Simulation summary

Formula	Symmetry	Case	Theory	Remark	Result
GaS	-	sheet	SCAN	-	electron affinity 3.78 eV
monoclinic S1 Se2 Te2 Zn5	#8	neutral point defect V_Zn (next to 4 Te), 30-atom host supercell, chemical potentials taken from the elemental phases	r2SCAN+D3(BJ)-ATM	doubtful: it includes the strain energy of another functional's geometry	defect formation energy 1.93 eV
trigonal Bi1 Sb1 Te1	#156	-	PBEsol	-	compression modulus 42 GPa
orthorhombic PbSe (lead selenide)	#63	atomically thin sheet, layer number N = 1	PBEsol	-	valence band maximum below the vacuum level 4.53 eV
α-arsenic telluride	#12	atomically thin sheet, layer number N = 1	r2SCAN+D3(BJ)	-	electron affinity 4.14 eV
delta-MoN	P63mc	Sn substituting for Mo (site 2 of 2), 4.17% Sn	r2SCAN	-	density of states within about 0.4 eV of the Fermi energy 0.354 states/eV per atom
Mg4ZnO5	-	(100) film, about 13 Å thick ({211} on the underlying cubic axes)	HSE06@PBE	-	electron affinity 3.88 eV
monoclinic Ag1 Al6	#12	neutral point defect Al_Ag, supercell size: 28 atoms, chemical potential limit: Al-rich	AM05	doubtful: it includes the strain energy of another functional's geometry	defect formation energy -0.09 eV
rhombohedral Sb2 Se2 Sn1 Te2	#160	atomically thin sheet, layer number N = 1	SevenNet-l3i5+D3(BJ) (machine-learned potential)	-	cleavage energy Ecl 0.45 J m⁻²
tetragonal PbO (lead(II) oxide)	#129	atomically thin sheet, 2 layers thick	r2SCAN+rVV10	-	cleavage energy Ecl 0.38 J m⁻²
hexagonal Mo1 N2 W1	#187	-	PBE	-	density of states within about 0.2 eV of the Fermi energy 0.518 states/eV per atom; Fermi velocity averaged over the Fermi surface 6.343 10⁵ m/s
pyrite-type NiS2	Pa-3	Pt substituting for Ni, 1 in 8	SCAN	-	density of states within about 0.4 eV of the Fermi energy 0.301 states/eV per atom; electron spin polarization in an energy window around EF -64.44 %; total magnetic moment per cell 11.99 μ_B; largest single-site spin moment (m_max) 1.357 μ_B
orthorhombic As2 Cr1 V1 (010)	#26	18.5 Å thick	r2SCAN	-	work function 3.41 eV
orthorhombic Ge1 O4 Ti1	#65	-	PBEsol	-	unit-cell edge length a 6.401 Å; unit-cell parameter b 6.428 Å; lattice parameter c 2.891 Å; density 5.150 g/cm³; avg. NN distance rNN 1.912 Å; Ti–neighbour distance averaged over the 6 closest atoms 1.947 Å
trigonal Al2 As1 Sb1 (11-20)	#156	4.2 Å thick	HSE06@PBE	-	calculated Eg (direct) 2.416 eV
Cs2O	R-3m	(11-20) surface, 4.2 Å film	PBE	-	valence band maximum below the vacuum level 2.09 eV